DFT results

compound; symmetry; case; functional; remark; result
Ba2CaWO6; Fm-3m; -; hybrid DFT (HSE06); -; lowest optical-branch frequency at the BZ center (negative for an imaginary mode) -85.85 cm^-1
Ca3ZnAl3Ge2; P-62m; -; optB88-vdW; doubtful: it includes the strain energy of another functional's geometry; formation energy from the elements -0.5 eV atom⁻¹
KO4Rb2Tc; I-4, no. 82; P = 7.5 GPa; DFT (r2SCAN); -; "lowest optical-branch frequency at the BZ center (negative for an imaginary mode) 84.02 cm^-1; average high-frequency dielectric constant 3.371; orientationally averaged refractive index in the long-wavelength limit 1.836"
CuRhTa6W4; I4/mmm, no. 139; -; DFT-PBEsol; -; "speed of sound (longitudinal, polycrystalline) 4.547 km/s; transverse acoustic velocity vT in polycrystalline form 2.137 km/s; Debye temperature derived from elastic moduli 283.2 K"
BaBiMg2Sb; P3m1, no. 156; -; PET-OMAD-S (machine-learned potential); -; "GH 21.89 GPa; isotropic Young's modulus in the Voigt–Reuss–Hill (VRH) scheme 54.52 GPa; C11 66.48 GPa; C12 22.00 GPa; C13 21.71 GPa; C33 58.05 GPa"
Ca3ZnO4; I4/mmm; -; rigid-ion Morse (force field); without LO-TO splitting; highest phonon wavenumber at q = 0 (without LO–TO splitting) 599 cm^-1
AlBGa2N4; P-42m, no. 111; -; DFT (LDA); -; Debye temperature derived from elastic moduli 823.9 K
RhPdZnAl; P4mm; at 12 GPa; HISS; without LO-TO splitting; highest phonon wavenumber at q = 0 (without LO–TO splitting) 373 cm^-1
Ag2CdGeS4; I-42m, no. 121; -; hybrid DFT (HSE06); -; lowest optical-branch frequency at the BZ center (negative for an imaginary mode) 41.69 cm^-1
Cl2INa; C2/c, no. 15; (001) in-plane biaxial strain of +1%; PBE0; -; "calculated minimum direct energy gap 3.495 eV; elastic strain energy 0.230 meV atom⁻¹; mean in-plane stress σ∥ (positive = tensile) 0.116 GPa"
AgAl5; C2/m; on the lattice of NiAl5; hybrid DFT (HSE06); -; calculated E_gap 0.0 eV
AlInTi2; P4/mmm, no. 123; -; MS1; -; formation energy from the elements -0.4 eV atom⁻¹